Calculated properties

Sc-doped m-Hf0.5Zr0.5O2 (P21/c), 6.25 cat% Sc, with 1.56% compensating O vacancies (clamped to the polar phase's (001) plane at -3% biaxial strain, in its own lowest orientation, one quasi-random Hf15Zr15Sc2O63 cell) was studied in r2SCAN (remark: not checked against measurements), where its orientationally averaged static dielectric constant, clamped cell equals 17.4, its static κ normal to the film at fixed strain, long axis out-of-plane, 2-fold axis in-plane equals 15.4, its orientationally averaged ε∞ equals 4.70, its lowest principal static κ at fixed strain equals 15.0, its ε2^S (static, ε1^S ≤ ε2^S ≤ ε3^S, principal values) equals 18.3 and its maximum principal static dielectric constant, strain-clamped equals 19.0. Within r2SCAN+rVV10 with PBEsol's Born charges and ε∞, a rutile cell of 12 TiO2 formula units with 1 Ti replaced with Zn and 1 O atom removed (lowest arrangement found, stress-free, space group Pm, the ideal rutile cell's axes a ≤ b, single domain at 0 K and fixed strain) (remark: this method missed its lab check; a very soft mode makes the permittivity uncertain along one axis; the cell is polar, so this may be a frozen ferroelectric's response; undoped rutile TiO2 comes out much too soft) is found to have a mean zero-frequency dielectric permittivity ε(0) of 178, an εs along a of 109, a static relative permittivity along the b axis of 109 and a static dielectric constant along c of 316. monoclinic (P21/c) ZrO2 with Gd on 3.12% of the cation sites and F on 1.56% of the anion sites (stress-free, one quasi-random Zr31GdO63F cell) was studied in PBEsol, where its orientationally averaged static dielectric constant, clamped cell equals 20.5, its lowest principal static κ at fixed strain equals 16.8, its ε2^S (static, ε1^S ≤ ε2^S ≤ ε3^S, principal values) equals 21.4 and its maximum principal static dielectric constant, strain-clamped equals 23.1. Within r2SCAN+rVV10, polar orthorhombic (Pca21) HfO2 with Al on 6.25% of the cation sites and compensating vacancies on 1.56% of the O sites ((001) film at -3% biaxial strain, one quasi-random Hf30Al2O63 cell) (remark: not checked against measurements) is found to have an orientationally averaged static dielectric constant, clamped cell of 21.0, an ε⊥ (static, normal to the film plane, fixed strain) of 24.9, an orientationally averaged ε∞ of 4.67, a static dielectric tensor component ε11 at fixed strain, with 1 along the long axis a of 17.7, a static relative permittivity εr along the b axis at constant strain of 20.4 and a κ along the polar axis c (static, fixed strain) of 24.9. tetragonal HfO2:Al,V (P42/nmc, 3.12% Al and 3.12% V relative to all cations) (stress-free, one quasi-random Hf30AlVO64 cell) was studied in LDA (remark: the same calculation in r2SCAN+rVV10 missed its lab check; the tetragonal cell is distorted, and is tetragonal only on average), where its orientationally averaged static dielectric constant, clamped cell equals 38.9, its lowest principal static κ at fixed strain equals 20.7, its ε2^S (static, ε1^S ≤ ε2^S ≤ ε3^S, principal values) equals 45.9 and its maximum principal static dielectric constant, strain-clamped equals 50.1. germanium-doped tetragonal ZrO2 (P42/nmc) with 6.25% of cation sites taken by Ge and 1.56% of O sites empty without charge compensation (stress-free, one quasi-random Zr30Ge2O63 cell) was studied in HSE06 (remark: the same calculation in r2SCAN+rVV10 missed its lab check), where its orientationally averaged static dielectric constant, clamped cell equals 40.1, its lowest principal static κ at fixed strain equals 20.0, its ε2^S (static, ε1^S ≤ ε2^S ≤ ε3^S, principal values) equals 44.8 and its maximum principal static dielectric constant, strain-clamped equals 55.4. polar orthorhombic (Pca21) Hf0.5Zr0.5O2 with Er on 6.25% of the cation sites and compensating vacancies on 1.56% of the O sites ((001) film at 0% biaxial strain, one quasi-random Hf15Zr15Er2O63 cell) was studied in r2SCAN+rVV10 (remark: not checked against measurements), where its orientationally averaged static dielectric constant, clamped cell equals 22.8, its ε⊥ (static, normal to the film plane, fixed strain) equals 24.5, its orientationally averaged ε∞ equals 4.83, its static dielectric tensor component ε11 at fixed strain, with 1 along the long axis a equals 19.8, its static relative permittivity εr along the b axis at constant strain equals 24.0 and its κ along the polar axis c (static, fixed strain) equals 24.5. tetragonal (P42/nmc) HfO2 with Y on 12.5% of the cation sites and compensating vacancies on 3.12% of the O sites (clamped to the polar phase's (001) plane at 0% biaxial strain, in its own lowest orientation, one quasi-random Hf28Y4O62 cell) was studied in r2SCAN+rVV10 (remark: this method missed its lab check; the tetragonal cell is distorted, and is tetragonal only on average), where its orientationally averaged static dielectric constant, clamped cell equals 30.6, its static relative permittivity perpendicular to the film plane, strain held fixed, 4-fold axis lying in the plane equals 34.1, its lowest principal static κ at fixed strain equals 20.5, its ε2^S (static, ε1^S ≤ ε2^S ≤ ε3^S, principal values) equals 32.4 and its maximum principal static dielectric constant, strain-clamped equals 38.9. Within LDA, anatase TiO2 with 1 Y for Ti and 1 P for Ti in 8 formula units (lowest arrangement found, stress-free, space group Cm, the ideal anatase cell's axes a ≤ b, single domain at 0 K and fixed strain) (remark: the same calculation in r2SCAN+rVV10 missed its lab check; the anatase cell is partly reconstructed) is found to have a mean zero-frequency dielectric permittivity ε(0) of 24.2, an εs along a of 24.1, a static relative permittivity along the b axis of 32.5 and a static dielectric constant along c of 15.9. Within PBEsol, yttrium and hydrogen co-doped monoclinic Hf0.5Zr0.5O2 (P21/c) with cation-site and anion-site dopant fractions of 3.12% and 1.56% respectively (stress-free, one quasi-random Zr16Hf15YO63H cell) is found to have an orientationally averaged static dielectric constant, clamped cell of 19.2, a lowest principal static κ at fixed strain of 15.8, an ε2^S (static, ε1^S ≤ ε2^S ≤ ε3^S, principal values) of 19.9 and a maximum principal static dielectric constant, strain-clamped of 21.7. Within r2SCAN+rVV10, polar orthorhombic (Pca21) HfO2 with Sc on 6.25% of the cation sites and compensating vacancies on 1.56% of the O sites ((111) film at +1% biaxial strain, one quasi-random Hf30Sc2O63 cell) (remark: not checked against measurements) is found to have an orientationally averaged static dielectric constant, clamped cell of 21.8, an ε⊥ (static, normal to the film plane, fixed strain) of 20.9, an orientationally averaged ε∞ of 4.69, a static dielectric tensor component ε11 at fixed strain, with 1 along the long axis a of 19.2, a static relative permittivity εr along the b axis at constant strain of 23.2 and a κ along the polar axis c (static, fixed strain) of 23.1. HfO2 in the tetragonal P42/nmc phase with 6.25% cerium substitution on the cation sublattice (clamped to the polar phase's (111) plane at -3% biaxial strain, in its own lowest orientation, one quasi-random Hf30Ce2O64 cell) was studied in r2SCAN (remark: the same calculation in r2SCAN+rVV10 missed its lab check; the tetragonal cell is distorted, and is tetragonal only on average), where its orientationally averaged static dielectric constant, clamped cell equals 20.6, its static κ normal to the film at fixed strain, fourfold axis about 55° off the film normal equals 16.9, its lowest principal static κ at fixed strain equals 16.1, its ε2^S (static, ε1^S ≤ ε2^S ≤ ε3^S, principal values) equals 19.2 and its maximum principal static dielectric constant, strain-clamped equals 26.5. Within r2SCAN, Mg-doped tetragonal (P42/nmc) HfO2 with Mg on 3.12% of cation sites and compensating vacancies on 1.56% of O sites (clamped to the polar phase's (001) plane at +1% biaxial strain, in its own lowest orientation, one quasi-random Hf31MgO63 cell) (remark: the same calculation in r2SCAN+rVV10 missed its lab check; the tetragonal cell is distorted, and is tetragonal only on average) is found to have an orientationally averaged static dielectric constant, clamped cell of 28.7, a static relative permittivity perpendicular to the film plane, strain held fixed, 4-fold axis lying in the plane of 32.5, a lowest principal static κ at fixed strain of 20.0, an ε2^S (static, ε1^S ≤ ε2^S ≤ ε3^S, principal values) of 30.6 and a maximum principal static dielectric constant, strain-clamped of 35.6. Within r2SCAN+rVV10, polar orthorhombic (Pca21) ZrO2 with uncompensated vacancies on 1.56% of the O sites ((111) film at -2% biaxial strain, Zr32O63 cell) (remark: not checked against measurements) is found to have an orientationally averaged static dielectric constant, clamped cell of 23.9, an ε⊥ (static, normal to the film plane, fixed strain) of 25.1, an orientationally averaged ε∞ of 5.28, a static dielectric tensor component ε11 at fixed strain, with 1 along the long axis a of 20.5, a static relative permittivity εr along the b axis at constant strain of 24.9 and a κ along the polar axis c (static, fixed strain) of 26.2. Within LDA, polar orthorhombic (Pca21) HfO2 with In on 6.25% of the cation sites and compensating vacancies on 1.56% of the O sites ((001) film at 0% biaxial strain, one quasi-random Hf30In2O63 cell) (remark: not checked against measurements) is found to have an orientationally averaged static dielectric constant, clamped cell of 20.8, an ε⊥ (static, normal to the film plane, fixed strain) of 21.3, an orientationally averaged ε∞ of 5.12, a static dielectric tensor component ε11 at fixed strain, with 1 along the long axis a of 18.6, a static relative permittivity εr along the b axis at constant strain of 22.6 and a κ along the polar axis c (static, fixed strain) of 21.3. BaTiO3 with the perovskite structure ((001) film at +3% biaxial strain, space group Amm2, pseudocubic axes a ≤ b, single domain at 0 K and fixed strain) was studied in LDA (remark: the same calculation in r2SCAN+rVV10 missed its lab check; the cell is polar, so this may be a frozen ferroelectric's response), where its mean zero-frequency dielectric permittivity ε(0) equals 41.6, its out-of-plane static κ equals 66.5, its εs along a equals 29.1, its static relative permittivity along the b axis equals 29.1 and its static dielectric constant along c equals 66.5. Within LDA, Eu-doped tetragonal (P42/nmc) HfO2 with Eu on 6.25% of cation sites and compensating vacancies on 1.56% of O sites (stress-free, one quasi-random Hf30Eu2O63 cell) (remark: the same calculation in r2SCAN+rVV10 missed its lab check; the tetragonal cell is distorted, and is tetragonal only on average; the cell is held, and may deform if free) is found to have an orientationally averaged static dielectric constant, clamped cell of 37.9, a lowest principal static κ at fixed strain of 22.8, an ε2^S (static, ε1^S ≤ ε2^S ≤ ε3^S, principal values) of 42.0 and a maximum principal static dielectric constant, strain-clamped of 49.0. Within PBEsol, polar orthorhombic (Pca21) HfO2 ((011) film at +2% biaxial strain) (remark: not checked against measurements) is found to have an orientationally averaged static dielectric constant, clamped cell of 24.6, an ε⊥ (static, normal to the film plane, fixed strain) of 24.7, an orientationally averaged ε∞ of 5.12, a static dielectric tensor component ε11 at fixed strain, with 1 along the long axis a of 21.5, a static relative permittivity εr along the b axis at constant strain of 26.8 and a κ along the polar axis c (static, fixed strain) of 25.4. polar orthorhombic (Pca21) ZrO2 with Mg on 6.25% of the cation sites and compensating vacancies on 3.12% of the O sites ((001) film at +2% biaxial strain, one quasi-random Zr30Mg2O62 cell) was studied in PBEsol (remark: not checked against measurements; linear only in small fields), where its orientationally averaged static dielectric constant, clamped cell equals 30.1, its ε⊥ (static, normal to the film plane, fixed strain) equals 35.6, its static dielectric tensor component ε11 at fixed strain, with 1 along the long axis a equals 22.8, its static relative permittivity εr along the b axis at constant strain equals 32.0 and its κ along the polar axis c (static, fixed strain) equals 35.6. Within LDA, Ba-doped tetragonal (P42/nmc) Hf0.5Zr0.5O2 with Ba on 6.25% of cation sites and compensating vacancies on 3.12% of O sites (clamped to the polar phase's (111) plane at -2% biaxial strain, in its own lowest orientation, one quasi-random Hf15Zr15Ba2O62 cell) (remark: the same calculation in r2SCAN+rVV10 missed its lab check; the tetragonal cell is distorted, and is tetragonal only on average) is found to have an orientationally averaged static dielectric constant, clamped cell of 25.7, a static κ normal to the film at fixed strain, fourfold axis about 55° off the film normal of 27.0, a lowest principal static κ at fixed strain of 24.1, an ε2^S (static, ε1^S ≤ ε2^S ≤ ε3^S, principal values) of 25.1 and a maximum principal static dielectric constant, strain-clamped of 27.8. polar orthorhombic (Pca21) Hf0.5Zr0.5O2 with Ce on 6.25% of the cation sites ((001) film at +1% biaxial strain, one quasi-random Hf15Zr15Ce2O64 cell) was studied in LDA (remark: not checked against measurements), where its orientationally averaged static dielectric constant, clamped cell equals 25.0, its ε⊥ (static, normal to the film plane, fixed strain) equals 25.5, its orientationally averaged ε∞ equals 5.50, its static dielectric tensor component ε11 at fixed strain, with 1 along the long axis a equals 21.9, its static relative permittivity εr along the b axis at constant strain equals 27.6 and its κ along the polar axis c (static, fixed strain) equals 25.5. anatase-phase TiO2 in which 1 Sc and 1 Ta replace Ti atoms in a cell of 8 formula units (lowest arrangement found, stress-free, space group P-42m, the ideal anatase cell's axes a ≤ b, single domain at 0 K and fixed strain) was studied in PBEsol (remark: the same calculation in r2SCAN+rVV10 missed its lab check), where its mean zero-frequency dielectric permittivity ε(0) equals 82.3, its εs along a equals 112, its static relative permittivity along the b axis equals 112 and its static dielectric constant along c equals 22.8. Within PBEsol, polar orthorhombic (Pca21) HfO2 with Al on 12.5% of the cation sites and compensating vacancies on 3.12% of the O sites ((001) film at +2% biaxial strain, one quasi-random Hf28Al4O62 cell) (remark: not checked against measurements; a more distorted form of the stress-free polar phase is lower) is found to have an orientationally averaged static dielectric constant, clamped cell of 26.3, an ε⊥ (static, normal to the film plane, fixed strain) of 29.3, an orientationally averaged ε∞ of 4.85, a static dielectric tensor component ε11 at fixed strain, with 1 along the long axis a of 21.1, a static relative permittivity εr along the b axis at constant strain of 28.5 and a κ along the polar axis c (static, fixed strain) of 29.3. Within r2SCAN+rVV10, tetragonal ZrO2:Sc,V (P42/nmc, 3.12% Sc and 3.12% V relative to all cations) (stress-free, one quasi-random Zr30ScVO64 cell) (remark: this method missed its lab check) is found to have an orientationally averaged static dielectric constant, clamped cell of 42.4, a lowest principal static κ at fixed strain of 20.0, an ε2^S (static, ε1^S ≤ ε2^S ≤ ε3^S, principal values) of 52.9 and a maximum principal static dielectric constant, strain-clamped of 54.2.